Calculated properties

## amorphous Ga-Zn oxide (Ga:Zn = 5:1), O atom (bonded to 3 Ga; 2.66 Å from the defect) at an O vacancy holding one H (charge +1; as H on metal; the missing O was bonded to 2 Ga and 1 Zn; nearest metals Ga at 1.8 Å, Ga at 2.2 Å, Zn at 2.4 Å, Ga at 2.9 Å and Ga at 3.1 Å)
HSE06 on r²SCAN geometries results
remark: such values missed their lab check; a learned potential made the glass
quadrupole coupling C_Q of ¹⁷O: 5.73 MHz